formula, symmetry, system, theory, remark, result
CoAl, Pm-3m, "randomly placed Al vacancies, 2.8 per 100 lattice sites, or 6% of the Al sites, begun with parallel moments, atoms at rest, averaged over directions", PBEsol + Kubo-Greenwood, the extrapolation to zero broadening is over 20% unsure, spin-resolved residual resistivity for spin aligned with the starting magnetization 57 micro-ohm cm; ρ_0↓ (↓ = spin antiparallel to the starting moments) 64 micro-ohm cm
(100)-oriented HfF4 surface, -, "ligand transfer F* + SiBr4 → Br* + SiFBr3, which hands Br to a top Hf atom (originally bonded to 6 F), periodic surface cell, 1.52 nm² in area", RPBE//r2SCAN+rVV10, r2SCAN+rVV10 missed its lab check on barriers, energy barrier from the adsorbed state 1.18 eV; transition state energy with respect to the separated reactants 1.87 eV; backward barrier from the adsorbed product state 1.17 eV
"initially bare Mo(100), then modified (added S: 2.5 per nm²)", -, "recoil ejection of Mo from the surface, kick along the outward normal to the Mo atom, which has 9 Mo-Mo and 1 Mo-S bonds to the surface and lies 0.98 Å below the highest atom, 0.79 nm² cell at 0 K", RPBE on r2SCAN geometries, the same calculation in r2SCAN missed its lab check on differences between elements' cohesive energies, energy to remove a neutral Mo atom to infinity without relaxation 6.44 eV
tetragonal Al3Ta, I4/mmm, "D022 structure, shear on (001) along [010] at a constant hydrostatic tension of 2 GPa, all other stress components relaxed, stress and strain measured from the hydrostatic state", r²SCAN, -, frequency of the softest non-translational phonon mode in a small supercell under 14% shear strain (negative values denote imaginary modes) 2.56 THz
diamond cubic Si, Fd-3m, "aluminum–platinum complex (AlSi–PtSi), net magnetization 0 μB (q = +1), 1 μB (q = 0)", HISS, such values missed their lab check, "emission bandwidth at 0 K for electron capture by a center of charge +1 0.11 eV; spectral width of the emission at T = 0 K (h⁺ capture, initial q = 0) 0.10 eV"
orthorhombic TiSi, Pnma, "palladium on the titanium site (PdTi), chemical-potential range limited by precipitation of the pure elements or by vacancies forming spontaneously, without other compounds as competing phases", RPBE on r2SCAN geometries, not checked against measurements, heat of solution of bulk palladium at the Ti-rich limit 1.73 eV; heat of solution of bulk palladium at the Si-rich limit 0.25 eV
one Zn adatom on free-standing monolayer 1H-MoS2 carrying a columnar O double substitution of S, -, -, rev-vdW-DF2 on r2SCAN+rVV10 geometries, the same calculation in r2SCAN+rVV10 missed its lab check, "depth of the deepest binding site below the free-atom energy (positive if bound) 0.22 eV; energy at the penetration transition state, referenced to the free atom 5.11 eV; energy relative to an adatom on the pristine sheet at its deepest site -0.07 eV; energy relative to an adatom on the pristine sheet at the transition state for passing through 5.27 eV"
amorphous HfO2 film on amorphous InGaZn4O7, -, Hf atom (bonded to 5 O at 2.03 to 2.46 Å and 1 N at 2.08 Å; bonded to the added N; 0.3 Å into the amorphous HfO2 from the interface) at an O vacancy with added N (charge -1; 0.9 Å into the amorphous InGaZn4O7 from the interface) in a stack, r2SCAN ΔSCF on HSE06 geometries, atoms' shifts narrowly missed their lab check; one small model of the interface; the frozen core made Hf's shifts 21% too large in test molecules, Hf 4f core-level shift (CLS) referenced to the same atom in the defect-free cell -0.46 eV
α-quartz SiO2, P3221, "S on O's site next to interstitial H, charge 0, spin 1/2, about C1 symmetry, nucleus: O with 2 Si at 1.61 Å, 2.55 Å from the atom with the most spin", PBEsol on HSE06 geometries, this charge is never the stable one, isotropic ¹⁷O HFCC -19.0 MHz; anisotropic ¹⁷O hyperfine coupling constant b (A∥ = a + 2b) -2.51 MHz; eQV_zz/h at the ¹⁷O nucleus -5.18 MHz; integrated spin magnetization in the atom's Voronoi volume 0.018 electrons
tetragonal MoSi2, I4/mmm, "vacancy-mediated gallium diffusion, substituting for Si, as a complex with a vacant Si site", optB86b-vdW on r2SCAN geometries, the same calculation in r2SCAN missed its lab check; may not be converged with the cell's size, activation energy of diffusion at a fixed vacancy concentration 0.68 eV
N dangling bond (backed by three Si) with added F near the interface of Si3N4 on Si(111), -, "5.1 Å deep in a-Si3N4, measured from interface 1", HISS, one site in one model; shallow levels aren't counted; a lower structure may be missing, Fermi-level-independent charge state within the band gap of Si 0.00 e
WS2, -, "lattice W atom given an initial recoil energy, 2H, 6-fold S-coordinated, 150 atoms at 0 K, r2SCAN+rVV10 cell, knock-on direction ~3° off [10-10], 65° off a bond direction, 1.4 Å miss distance to the W atom 2.8 Å downstream", r2SCAN molecular dynamics, -, maximum displacement of the primary knock-on atom after a recoil of 88.7 eV 5.05 Å; maximum displacement of the primary knock-on atom after a recoil of 106 eV 6.09 Å
CH3CH(CH2)CH3 ligand dissociation Al(CH3CH(CH2)CH3)3* → Al(CH3CH(CH2)CH3)2* + CH3CH(CH2)CH3* on the Al/Ni-terminated (110) surface of NiAl at a CH2CHCH2 precoverage of 1.8 nm⁻², -, slab area 1.64 × 10⁻¹⁴ cm² per cell, harmonic transition-state theory on rev-vdW-DF2, "this method missed its lab check on clean surfaces' barriers; the barrier may be too high, as the path starts above the reactants' lowest state; the saddle has no imaginary mode on a rigid slab; the layer rearranges into a higher form than its reference, and a lower one may exist; may be too fast, as any rise to the separated fragments isn't counted", log10 of the forward rate constant in s⁻¹ at 200 °C 6.3; log10 of the forward rate constant in s⁻¹ at 300 °C 7.3; log10 of the forward rate constant in s⁻¹ at 400 °C 7.9
a-InGaZnO (In:Ga:Zn = 1:3:2), -, metal with a share of the trapped electrons at an O vacancy (charge 0), LAK ΔSCF on r2SCAN geometries, not checked against measurements; a learned potential made the glass; some sites include a lasting rearrangement of the glass, "Ga 2p XPS binding-energy shift from the element's average in the defect-free film (mean over 35 Ga-occupied sites) -0.33 eV; lowest shift in Ga 2p core-electron binding energy (ΔCEBE) among 35 gallium sites, measured from the gallium mean in the defect-free film -0.82 eV; highest gallium 2p binding-energy shift among the 35 sites occupied by gallium, with that element's mean in the defect-free film taken as zero 0.27 eV; dispersion (1 s.d.) of gallium 2p core-level shifts among the 35 such sites occupied by gallium 0.27 eV; ΔE_B(Ga 2p) relative to the Ga average in the defect-free film (mean of the 32 sites coordinated to 3 O) -0.34 eV; ΔE_B(Ga 2p) relative to the Ga average in the defect-free film (mean of the 3 sites coordinated to 4 O) -0.23 eV"
amorphous indium zinc oxide with an atomic In:Zn ratio of 5:1, -, "In atom (bonded to 6 O at 2.07 to 2.38 Å), defect-free quenched configuration #4", r2SCAN with semicore states, "such values missed their lab check, which had only other elements; a learned potential made the glass", indium-115 quadrupolar coupling C_Q 202 MHz
bare Cu(111) slab, -, "surface Cu atom (bonded to 9 Cu, and to C and Co of the adsorbate; 0.1 Å above the adsorbate-free surface's top heavy atom; one of 2 alike) beside intact adsorbed Co(CO)3(NO), adsorbed at a surface density of 1.14 × 10¹⁴ per cm²", r2SCAN+rVV10, -, lower end of the Cu–Cu bond-length range 2.46 Å; longest Cu-Cu bond distance 2.65 Å; length of the Cu-C bond to the adsorbed species 2.46 Å; length of the Cu-Co bond to the adsorbed species 2.55 Å
cubic AlRu, Pm-3m, "random substitution of ruthenium by zinc, defect-to-lattice-site ratio 6.1:100, corresponding to 12% of the ruthenium positions", PBEsol, -, d_min(Zn–Zn) 3.01 Å; smallest separation between any zinc atom and its nearest ruthenium neighbour 2.76 Å; smallest separation between any zinc atom and its nearest aluminum neighbour 2.56 Å; d_min(Ru–Ru) 2.89 Å; smallest separation between any ruthenium atom and its nearest aluminum neighbour 2.46 Å; d_min(Al–Al) 2.73 Å
InF3 + CH3CH2OH → In(CH3CH2O)F2 + HF (gas-phase protonolysis), -, -, ωB97X-D3(BJ), -, "In-O distance (new bond, first product) 1.95 Å; In-O Mayer BO (bond formed, product 1) 1.02; Hirshfeld charge q(In) in the first product 0.89 e; H–F internuclear separation for the new bond in the second-listed product 0.93 Å; H–F Mayer bond order in the second product (new bond) 0.97"
a regular Ge-Ge bond with added O near the interface of GeO2 on Ge(001), -, 1.1 Å into the Ge from interface 1, HSE06, one site in one model; not checked against measurements, "energy of the passivation reaction with respect to free O2 molecules, for a Fermi level at the center of the Ge bandgap (negative values exothermic) -2.30 eV; passivation energy ΔE_pass with H2O as precursor and H2 as by-product (negative = exothermic), E_F at midgap of Ge 0.32 eV"
β-Si3N4, P63/m, "Pd on Si's site, charge -3, spin 1/2, about C1 symmetry, nucleus: Pd with 4 N at 2.01 to 2.26 Å and 1 Si at 2.41 Å, part of the defect and with the most spin", HSE06, "transition-metal guests' couplings missed their lab check; the orbital term is left out, and may be large", "¹⁰⁵Pd hyperfine tensor eigenvalue of smallest absolute value -29.9 MHz; intermediate-magnitude principal value of the ¹⁰⁵Pd hyperfine tensor 39.5 MHz; principal component of the ¹⁰⁵Pd A tensor largest in absolute value -81.7 MHz; A_iso,cp(¹⁰⁵Pd) 18.8 MHz"
amorphous gallium zinc oxide with an atomic Ga:Zn ratio of 5:1, -, nearest metal to an H on metal at an O vacancy holding one H (charge +1), LAK ΔSCF on r2SCAN geometries, "not checked against measurements; a learned potential made the glass; without the cell's charged background, about 0.2 eV higher per unit of positive charge; some sites include a lasting rearrangement of the glass", "Ga 2p XPS binding-energy shift from the element's average in the defect-free film (mean over 24 Ga-occupied sites) 0.06 eV; lowest shift in Ga 2p core-electron binding energy (ΔCEBE) among 24 gallium sites, measured from the gallium mean in the defect-free film -0.69 eV; highest gallium 2p binding-energy shift among the 24 sites occupied by gallium, with that element's mean in the defect-free film taken as zero 0.64 eV"
zero-bias MIM junction of FE Hf0.5Zr0.5O2(001) (Pca2_1) with Mo(110) on both sides, -, "8 cation planes thick, ordered alloy, bcc Mo strained to fit the film, abrupt single-domain model, polarization counted from cubic fluorite, with W in place of the metal of the electrode's first plane at its top interface, at the top electrode", LDA on r2SCAN+rVV10 geometries, the same calculation in r2SCAN+rVV10 missed its lab check; includes any change in the interface's bonding, electron barrier change ΔΦ_n upon polarization switching (away from the electrode minus toward it) -0.45 eV
fluorinated α-Al2O3(0001) (15.3 bridging F nm⁻²), -, "recoil ejection of F from the surface, highest-lying F (2 F-Al bonds to the surface) kicked 50° from the outward normal at a random open azimuth, 1.37 nm² in-plane cell, 0 K", r2SCAN molecular dynamics, not checked against measurements, "residual outward E_k of escaped F (est., E_recoil = 13.18 eV) 0.00 eV; residual outward E_k of escaped F (est., E_recoil = 17.56 eV) 3.25 eV"
"Ti_Si at the CoSi2(111) (Si-terminated)/TaN(0001) (WC-type, N-terminated) coincidence interface", -, "one solute atom per 0.86 nm², with TaN strained -2.2% and -2.2% to fit a 7:12 surface-cell match at 10.9° rotation", r²SCAN, "not checked against measurements; an idealized interface, with no sites tried inside the TaN; a lower structure may exist; the clean interface may be only metastable; the conductor would break within itself first; the fracture surfaces are metastable", segregation energy at the TaN fracture surface relative to substitutional solute in bulk CoSi2 (negative if favourable) -2.88 eV